At the r2SCAN on r2SCAN+rVV10 geometries level, a surface Co atom (bonded to 9 Co, and to F of the adsorbate; level with the adsorbate-free surface's top heavy atom; one of 6 alike) beside reacted ClF3 (split into Cl (on Co) and 3 × F (on Co)) on bare Co(0001) slab (at a coverage of 1.19/nm²) (remark: other products may be lower) shows a ground-state Bader charge of Co of 0.20 e, a Co Bader charge (core-hole state, incl. hole charge) of 0.06 e, a local spin moment ms(Co) in the ground state of 1.96 Bohr magnetons, a Co local spin moment in the core-ionized state of 0.61 Bohr magnetons and a spread of the Co 2p3/2 initial-state shifts across like atoms (highest minus lowest) of 0.06 eV.